According to HSE06 on r2SCAN+rVV10 geometries, Si in place of Al at the 180° domain wall on (10-10) in wurtzite AlN (the zigzag inversion boundary IDB*, charge +1, one defect per 93 Å² of wall) (remark: not checked against measurements; uncorrected for its images' field, which can attract the wall) has a defect–domain-wall binding energy (positive = attractive) of 0.094 eV and an abs(ΔE) between the two domains of 0.000 eV.
According to r2SCAN on r2SCAN+rVV10 geometries, substitutional Sr on the Al site at the 180° domain wall lying in the (10-10) plane of wurtzite AlN (the zigzag inversion boundary IDB*, charge -1, one defect per 93 Å² of wall) (remark: not checked against measurements; a deeper place may be missing; uncorrected for its images' field, which can attract the wall) has a defect–domain-wall binding energy (positive = attractive) of 0.096 eV.
According to HSE06 on r2SCAN+rVV10 geometries, Zr in place of Hf at the 180° domain wall on (010) in polar orthorhombic (Pca21) Hf0.5Zr0.5O2 (with the tetragonal pattern kept and the polar layers in register, cations ordered in planes that alternate along c, at -2% biaxial strain across the polar axis, charge 0, defect at (0, 0, 0) of the non-polar parent's cell, one defect per 53 Å² of wall) (remark: not checked against measurements) has a defect–domain-wall binding energy (positive = attractive) of 0.056 eV and an abs(ΔE) between the two domains of 0.001 eV.
According to LDA on r2SCAN+rVV10 geometries, Ca replacing Pb at the 180° (100) DW in tetragonal-phase PbTiO3 (with a and b clamped to SrTiO3, charge 0, defect at (0, 0, 0) of the non-polar parent's cell, one defect per 65 Å² of wall) (remark: not checked against measurements) has a defect–domain-wall binding energy (positive = attractive) of -0.003 eV and an abs(ΔE) between the two domains of 0.003 eV.
According to PBEsol on r2SCAN+rVV10 geometries, N-doped 180° (100) domain wall (N on the O site) in the polar orthorhombic Pca2_1 phase of HfO2 (with the tetragonal pattern kept and the polar layers in register, charge -1, defect at (0.25, 0.75, 0.25) of the non-polar parent's cell, 3-fold O site, one defect per 51 Å² of wall) (remark: not checked against measurements; the fixed cell favours places midway through a step; uncorrected for its images' field, which can attract the wall) has a defect–domain-wall binding energy (positive = attractive) of 0.065 eV.
At the r2SCAN+rVV10 level, a substitutional Hf atom occupying the Nb site at the (11-20) wall between 180° domains in R3c LiNbO3 (the Y wall, charge -1, defect at (0.5, 0.5, 0.5) of the non-polar parent's rhombohedral cell, one defect per 82 Å² of wall) (remark: not checked against measurements; uncorrected for its images' field, which can attract the wall) shows a defect–domain-wall binding energy (positive = attractive) of 0.117 eV and an abs(ΔE) between the two domains of 0.001 eV.
According to LDA on r2SCAN+rVV10 geometries, Zr-doped 180° (100) domain wall (Zr on the Hf site) in the polar orthorhombic Pca2_1 phase of HfO2 (with the tetragonal pattern kept and the polar layers in register, charge 0, defect at (0, 0, 0) of the non-polar parent's cell, one defect per 51 Å² of wall) (remark: not checked against measurements; the fixed cell favours places midway through a step) has a defect–domain-wall binding energy (positive = attractive) of 0.007 eV.
At the r2SCAN on r2SCAN+rVV10 geometries level, Al substituting for Zr paired with an O vacancy at the 180° domain wall on (100) in polar orthorhombic (Pca2₁) ZrO2 (with the tetragonal pattern reversed and the polar layers in register, charge +1, defect at (0, 0, 0) and (-0.25, -0.25, 0.25) of the non-polar parent's cell, 3-fold O site, one defect per 51 Å² of wall) (remark: not checked against measurements; the wall slides freely from some places; uncorrected for its images' field, which can attract the wall) shows a defect–domain-wall binding energy (positive = attractive) of 0.612 eV.
At the r2SCAN on r2SCAN+rVV10 geometries level, Fe in place of Ti paired with a vacancy of O at the head-to-tail 90° domain wall on (101) in tetragonal PbTiO3 (charge +1, defect at (0.5, 0.5, 0.5) and (0, 0.5, 0.5) of the non-polar parent's cell, one defect per 89 Å² of wall) (remark: not checked against measurements; the periodic cell distorts the wall's potential step; uncorrected for its images' field, which can attract the wall) shows a defect–domain-wall binding energy (positive = attractive) of 0.130 eV and an abs(ΔE) between the two domains of 0.136 eV.
At the r2SCAN on r2SCAN+rVV10 geometries level, substitutional Ga on the Al site at the 180° domain wall lying in the (21-30) plane of wurtzite AlN (an IDB* with a kink every 2½ cells, whose step moves those kinks, charge 0, one defect per 82 Å² of wall) (remark: not checked against measurements) shows a defect–domain-wall binding energy (positive = attractive) of 0.002 eV and an abs(ΔE) between the two domains of 0.000 eV.
At the r2SCAN on r2SCAN+rVV10 geometries level, substitutional Gd on the Ga site at the 180° domain wall lying in the (10-10) plane of wurtzite GaN (the zigzag inversion boundary IDB*, charge 0, one defect per 99 Å² of wall) (remark: not checked against measurements) shows a defect–domain-wall binding energy (positive = attractive) of 0.112 eV and an abs(ΔE) between the two domains of 0.000 eV.
According to r2SCAN+rVV10, C-doped 180° (010) domain wall (C on the Hf site) in the polar orthorhombic Pca2_1 phase of Hf0.5Zr0.5O2 (with the tetragonal pattern reversed and the polar layers in register, which is locally Pbca, cations ordered in planes that alternate along c, charge 0, defect at (0, 0, 0) of the non-polar parent's cell, one defect per 53 Å² of wall) (remark: not checked against measurements; the two domains differ here, though by symmetry they shouldn't) has a defect–domain-wall binding energy (positive = attractive) of -0.005 eV and an abs(ΔE) between the two domains of 0.355 eV.
At the LDA on r2SCAN+rVV10 geometries level, the Y_Hf–V_O complex at the head-to-tail 90° (011) domain wall in orthorhombic Pca21 HfO2 (a twin that exchanges b and c, by the operation (a,c,b), charge +1, defect at (0.5, 0, 0.5) and (0.25, -0.25, 0.75) of the non-polar parent's cell, 3-fold O site, one defect per 74 Å² of wall) (remark: not checked against measurements; the periodic cell distorts the wall's potential step; the wall slides freely from some places; uncorrected for its images' field, which can attract the wall) shows a defect–domain-wall binding energy (positive = attractive) of 0.946 eV.
At the HSE06 on r2SCAN+rVV10 geometries level, Al substituting for Hf paired with an O vacancy at the 180° domain wall on (010) in polar orthorhombic (Pca2₁) HfO2 (with the tetragonal pattern kept and the polar layers in register, charge +1, defect at (0, 0, 0) and (-0.25, -0.25, 0.25) of the non-polar parent's cell, 3-fold O site, one defect per 53 Å² of wall) (remark: not checked against measurements; the wall slides freely from some places; the wall is held partway through a step, so it depends on the defects' spacing; uncorrected for its images' field, which can attract the wall) shows a defect–domain-wall binding energy (positive = attractive) of 1.059 eV.
At the LDA on r2SCAN+rVV10 geometries level, La in place of Ga at the 180° domain wall on (21-30) in wurtzite GaN (an IDB* with a kink every 2½ cells, whose step moves those kinks, charge 0, one defect per 87 Å² of wall) (remark: not checked against measurements) shows a defect–domain-wall binding energy (positive = attractive) of 0.205 eV and an abs(ΔE) between the two domains of 0.000 eV.
According to LDA on r2SCAN+rVV10 geometries, a vacant O site at the (100)-oriented 180° domain wall in tetragonal-phase BaTiO3 (with a and b clamped to SrTiO3, charge +2, defect at (0, 0.5, 0.5) of the non-polar parent's cell, one defect per 65 Å² of wall) (remark: not checked against measurements; uncorrected for its images' field, which can attract the wall) has a defect–domain-wall binding energy (positive = attractive) of 0.048 eV and an abs(ΔE) between the two domains of 0.000 eV.
At the LDA on r2SCAN+rVV10 geometries level, La-doped 180° (010) domain wall (La on the Hf site) in the polar orthorhombic Pca2_1 phase of HfO2 (with the tetragonal pattern kept and the polar layers in register, charge -1, defect at (0, 0, 0) of the non-polar parent's cell, one defect per 53 Å² of wall) (remark: not checked against measurements; uncorrected for its images' field, which can attract the wall) shows a defect–domain-wall binding energy (positive = attractive) of 0.290 eV and an abs(ΔE) between the two domains of 0.001 eV.
According to HSE06 on r2SCAN+rVV10 geometries, N in place of O at the 180° domain wall on (100) in tetragonal PbTiO3 (with a and b clamped to SrTiO3, charge -1, defect at (0.5, 0, 0.5) of the non-polar parent's cell, one defect per 65 Å² of wall) (remark: not checked against measurements; uncorrected for its images' field, which can attract the wall) has a defect–domain-wall binding energy (positive = attractive) of 0.051 eV and an abs(ΔE) between the two domains of 0.002 eV.
At the PBEsol on r2SCAN+rVV10 geometries level, substitutional H on the O site at the 180° domain wall lying in the (21-30) plane of wurtzite ZnO (an IDB* with a kink every 2½ cells, whose step moves those kinks, charge +1, one defect per 89 Å² of wall) (remark: not checked against measurements; uncorrected for its images' field, which can attract the wall) shows a defect–domain-wall binding energy (positive = attractive) of 0.241 eV and an abs(ΔE) between the two domains of 0.002 eV.
According to HSE06 on r2SCAN+rVV10 geometries, substitutional Y on the Al site at the 180° domain wall lying in the (10-10) plane of wurtzite AlN (the zigzag inversion boundary IDB*, at +4% biaxial strain across the polar axis, charge 0, one defect per 94 Å² of wall) (remark: not checked against measurements) has a defect–domain-wall binding energy (positive = attractive) of 0.198 eV and an abs(ΔE) between the two domains of 0.000 eV.
According to r2SCAN+rVV10, Sc-doped 180° (010) domain wall (Sc on the Hf site) in the polar orthorhombic Pca2_1 phase of Hf0.5Zr0.5O2 (with the tetragonal pattern reversed and the polar layers in register, which is locally Pbca, cations ordered in planes that alternate along c, charge -1, defect at (0, 0, 0) of the non-polar parent's cell, one defect per 53 Å² of wall) (remark: not checked against measurements; uncorrected for its images' field, which can attract the wall) has a defect–domain-wall binding energy (positive = attractive) of 0.019 eV and an abs(ΔE) between the two domains of 0.000 eV.
According to r2SCAN on r2SCAN+rVV10 geometries, the Si-on-Hf substitutional defect at a head-to-tail 90° domain wall parallel to (011) in polar o-phase (Pca21) HfO2 (a twin that exchanges b and c, by the operation (a,c,b), charge 0, defect at (0.5, 0.5, 0) of the non-polar parent's cell, one defect per 74 Å² of wall) (remark: not checked against measurements; the wall slides freely from some places) has a defect–domain-wall binding energy (positive = attractive) of 1.015 eV.
At the r2SCAN on r2SCAN+rVV10 geometries level, substitutional Sc on the Al site at the 180° domain wall lying in the (10-10) plane of wurtzite AlN (the zigzag inversion boundary IDB*, charge 0, one defect per 93 Å² of wall) (remark: not checked against measurements) shows a defect–domain-wall binding energy (positive = attractive) of 0.071 eV and an abs(ΔE) between the two domains of 0.000 eV.
At the r2SCAN on r2SCAN+rVV10 geometries level, a vacancy of Pb at the head-to-tail 90° domain wall on (101) in tetragonal PbTiO3 (charge -2, defect at (0, 0, 0) of the non-polar parent's cell, one defect per 89 Å² of wall) (remark: not checked against measurements; the periodic cell distorts the wall's potential step; uncorrected for its images' field, which can attract the wall) shows a defect–domain-wall binding energy (positive = attractive) of 0.092 eV and an abs(ΔE) between the two domains of 0.002 eV.
At the r2SCAN+rVV10 level, substitutional Ge on the Al site at the 180° domain wall lying in the (10-10) plane of wurtzite AlN (the zigzag inversion boundary IDB*, charge +1, one defect per 93 Å² of wall) (remark: not checked against measurements; uncorrected for its images' field, which can attract the wall) shows a defect–domain-wall binding energy (positive = attractive) of 0.017 eV and an abs(ΔE) between the two domains of 0.000 eV.
At the PBEsol on r2SCAN+rVV10 geometries level, wurtzite GaN, 180° DW, (21-30) wall plane, V_Ga at the wall (an IDB* with a kink every 2½ cells, whose step moves those kinks, charge -3, one defect per 87 Å² of wall) (remark: not checked against measurements; uncorrected for its images' field, which can attract the wall) shows a defect–domain-wall binding energy (positive = attractive) of 0.584 eV and an abs(ΔE) between the two domains of 0.000 eV.
At the r2SCAN+rVV10 level, Ge-doped 180° (010) domain wall (Ge on the Zr site) in the polar orthorhombic Pca2_1 phase of ZrO2 (with the tetragonal pattern reversed and the polar layers in register, which is locally Pbca, charge 0, defect at (0, 0, 0) of the non-polar parent's cell, one defect per 54 Å² of wall) (remark: not checked against measurements) shows a defect–domain-wall binding energy (positive = attractive) of -0.002 eV and an abs(ΔE) between the two domains of 0.001 eV.
According to PBEsol on r2SCAN+rVV10 geometries, Y substituting for Zr paired with an O vacancy at the 180° domain wall on (100) in polar orthorhombic (Pca2₁) ZrO2 (with the tetragonal pattern kept and the polar layers in register, charge +1, defect at (0, 0, 0) and (0.25, -0.25, 0.25) of the non-polar parent's cell, 3-fold O site, one defect per 51 Å² of wall) (remark: not checked against measurements; the defect changes its form as the wall passes; a layer can be half reversed, so the wall's places are only nominal; the wall slides freely from some places; the fixed cell favours places midway through a step; the wall is held partway through a step, so it depends on the defects' spacing; uncorrected for its images' field, which can attract the wall) has a defect–domain-wall binding energy (positive = attractive) of 0.426 eV.
According to PBEsol on r2SCAN+rVV10 geometries, substitutional Mg on the Al site at the 180° domain wall lying in the (21-30) plane of wurtzite AlN (an IDB* with a kink every 2½ cells, whose step moves those kinks, at -2% biaxial strain across the polar axis, charge -1, one defect per 81 Å² of wall) (remark: not checked against measurements; a deeper place may be missing; uncorrected for its images' field, which can attract the wall) has a defect–domain-wall binding energy (positive = attractive) of 0.043 eV.
At the r2SCAN on r2SCAN+rVV10 geometries level, Y substituting for Hf paired with an O vacancy at the 180° domain wall on (110) in polar orthorhombic (Pca2₁) Hf0.5Zr0.5O2 (with the tetragonal pattern reversed and the polar layers in register, cations ordered in planes that alternate along c, charge +1, defect at (0, 0, 0) and (0.25, -0.25, -0.25) of the non-polar parent's cell, 3-fold O site, one defect per 74 Å² of wall) (remark: not checked against measurements; the defect changes its form as the wall passes; a layer can be half reversed, so the wall's places are only nominal; the wall slides freely from some places; the wall is held partway through a step, so it depends on the defects' spacing; uncorrected for its images' field, which can attract the wall) shows a defect–domain-wall binding energy (positive = attractive) of 0.707 eV.
According to PBEsol on r2SCAN+rVV10 geometries, B in place of Al at the 180° domain wall on (10-10) in wurtzite AlN (the zigzag inversion boundary IDB*, charge 0, one defect per 93 Å² of wall) (remark: not checked against measurements) has a defect–domain-wall binding energy (positive = attractive) of 0.140 eV and an abs(ΔE) between the two domains of 0.000 eV.
According to HSE06 on r2SCAN+rVV10 geometries, Ce in place of Al at the 180° domain wall on (11-20) in wurtzite AlN (the armchair inversion boundary, charge +1, one defect per 107 Å² of wall) (remark: not checked against measurements; uncorrected for its images' field, which can attract the wall) has a defect–domain-wall binding energy (positive = attractive) of 0.061 eV and an abs(ΔE) between the two domains of 0.000 eV.